{"formula": "(10-10) TaCr2 surface", "sg": "#194", "case": "12.6 Å thick film", "xc": "r2SCAN", "remark": "doubtful", "E_vac − E_F [eV]": 4.32}